DFT results

r2SCAN gives the Si vacancy at the 90° Shockley partial dislocation in Si (space group Fd-3m, no. 227) (Burgers vector 1/6⟨112⟩, line along ⟨110⟩, glide plane (111), core structure: glide set, with the single-period reconstruction, one defect per 15.4 Å of line) (remark: not checked against measurements) a charge transition level ε(+1/0) in the bulk, relative to the VBM of 0.03 eV, a charge transition level ε(0/-1) in the bulk, relative to the VBM of 0.56 eV and a charge transition level ε(-1/-2) in the bulk, relative to the VBM of 0.70 eV.

r2SCAN gives interstitial H at the Si core of the basal 90° Shockley partial in SiC (space group P63mc) (4H polytype, Burgers vector 1/3⟨1-100⟩, line along ⟨11-20⟩, glide plane (0001), core structure: glide set, with the single-period reconstruction, one defect per 12.3 Å of line) (remark: not checked against measurements) a +1/0 charge-state transition energy at the dislocation core, referenced to the bulk valence band edge of 1.41 eV, a 0/-1 charge-state transition energy at the dislocation core, referenced to the bulk valence band edge of 1.59 eV and a charge transition level ε(+1/-1) in the bulk, relative to the VBM of 1.35 eV.

HSE06 on r²SCAN geometries gives tellurium on the arsenic sublattice at the As-core 90° Shockley partial dislocation in GaAs (space group F-43m, no. 216) (Burgers vector 1/6⟨112⟩, line along ⟨110⟩, glide plane (111), core structure: glide set, with the double-period reconstruction, one defect per 16.0 Å of line) (remark: not checked against measurements; includes the potential of a charged line, which depends on the cell) a +1/-1 charge-state transition energy at the dislocation core, referenced to the bulk valence band edge of 0.54 eV, a -1/-2 charge-state transition energy at the dislocation core, referenced to the bulk valence band edge of 0.81 eV and a -2/-3 charge-state transition energy at the dislocation core, referenced to the bulk valence band edge of 0.93 eV.